Simulation summary

Ca12PdZn6 (space group No. 204) by r2SCAN => imaginary part of the interband dielectric function at 0.5 eV 104, imaginary part of the interband dielectric function at 0.75 eV 52, imaginary part of the interband dielectric function at 1 eV 28, imaginary part of the interband dielectric function at 1.25 eV 19, imaginary part of the interband dielectric function at 1.5 eV 17, imaginary part of the interband dielectric function at 2 eV 7.4